Within PBEsol, Ni3P2 in #115 is found to have a DOS within ~0.2 eV of EF of 0.723 states/eV per atom. AuNi2InSn4 in #164 (ε_biax = +1% in the (11-20) plane, all other strains zero) was studied in HSE12, where its DOS within ~0.2 eV of EF equals 0.342 states/eV per atom, its strain-induced change in total energy equals 2.662 meV/atom and its ⟨σ∥⟩ (tension positive) equals 2.015 GPa. MgTi3Ru4 in #166 (biaxial ε∥ = +2%, (0001) plane) was studied in LDA, where its DOS within ~0.2 eV of EF equals 0.642 states/eV per atom. Within SCAN, Ir2PbB2 in I4/mmm (on the lattice of Ir2GaB2) is found to have a DOS within ~0.2 eV of EF of 0.347 states/eV per atom. Within MVS, In4NPAs2 in #156 (at 4 GPa) is found to have a DOS within ~0.2 eV of EF of 0.040 states/eV per atom. Sc4CoCu3 in #123 (biaxial ε∥ = -1.2%, (001) plane) was studied in r2SCAN, where its DOS within ~0.2 eV of EF equals 0.643 states/eV per atom, its spin polarization around the Fermi energy equals 5.55 %, its mL (most magnetic element) equals 0.032 Bohr magnetons and its ⟨σ∥⟩ (tension positive) equals -1.649 GPa. Within LDA, TiCrAlC in #164 is found to have a DOS within ~0.2 eV of EF of 0.457 states/eV per atom. Ca2LiIn3Al4 in #115 was studied in HSE06 (remark: doubtful), where its DOS within ~0.2 eV of EF equals 0.179 states/eV per atom. Pd7Al in I4/mmm (+1.6% biaxial strain in the (001) plane) was studied in r2SCAN, where its DOS within ~0.2 eV of EF equals 1.078 states/eV per atom and its ⟨σ∥⟩ (tension positive) equals 1.797 GPa. Y4AlS3 in #139 (using the Y4InS3 cell parameters) was studied in r2SCAN+SOC, where its DOS within ~0.2 eV of EF equals 0.254 states/eV per atom. Within r2SCAN+rVV10, Ni3Se4 in #166 is found to have a DOS within ~0.2 eV of EF of 0.400 states/eV per atom. TiVCSi in #164 ([0001] axis strained uniaxially by -0.8%) was studied in HSE12s, where its DOS within ~0.2 eV of EF equals 0.316 states/eV per atom, its strain-induced change in total energy equals 0.818 meV/atom and its uniaxial stress σ (positive in tension) equals -2.468 GPa. HfNbPtS6 in P3m1 (-1.5% biaxial strain in the (0001) plane) was studied in HSE06+D3(BJ), where its DOS within ~0.2 eV of EF equals 0.179 states/eV per atom. WPd3Cu2 in #123 (biaxial ε∥ = -2%, (001) plane) was studied in HSE03, where its DOS within ~0.2 eV of EF equals 0.443 states/eV per atom. Within PBEsol, Pt3CuAl4 in #47 is found to have a DOS within ~0.2 eV of EF of 0.280 states/eV per atom. B2 PdAl in Pm-3m (+1% uniaxial strain along [111], other dimensions held) was studied in r2SCAN, where its DOS within ~0.2 eV of EF equals 0.300 states/eV per atom, its ⟨vF⟩ equals 10.98 10⁵ m/s, its strain-induced change in total energy equals 1.273 meV/atom and its uniaxial stress σ (positive in tension) equals 2.850 GPa. Within r2SCAN+SOC, TiNb2 in #63 (biaxial ε∥ = -1%, (100) plane) is found to have a DOS within ~0.2 eV of EF of 1.370 states/eV per atom. MnNi3 in #59 was studied in PBEsol (remark: doubtful), where its DOS within ~0.2 eV of EF equals 1.657 states/eV per atom, its spin polarization around the Fermi energy equals 8.59 % and its largest on-site spin moment equals 2.899 Bohr magnetons. As measured, MnNi3 (Pm-3m) has an ordered moment of 3.2 μB (for Mn, ordered alloy). Within r2SCAN+rVV10, MnRh5Cu2 in #139 (biaxial ε∥ = +1.6%, (100) plane) is found to have a DOS within ~0.2 eV of EF of 1.111 states/eV per atom, a spin polarization around the Fermi energy of 38.79 % and a largest on-site spin moment of 3.745 Bohr magnetons. CsRbBi3 in #69 was studied in PBEsol, where its DOS within ~0.2 eV of EF equals 0.273 states/eV per atom. Li4Ag3 in I4/mmm (on the lattice of Mg4Ag3) was studied in AM05, where its DOS within ~0.2 eV of EF equals 0.334 states/eV per atom. Yb2AgAuIn4 in #38 ([010] axis strained uniaxially by -1.5%) was studied in r2SCAN (remark: doubtful: the average over energy may be far from the value at the Fermi level itself, and can even change the other way), where its DOS within ~0.2 eV of EF equals 1.987 states/eV per atom. Within N12, UV2 in #227 is found to have a DOS within ~0.2 eV of EF of 2.103 states/eV per atom. CuSbAs2 in #122 was studied in PBEsol, where its DOS within ~0.2 eV of EF equals 0.163 states/eV per atom.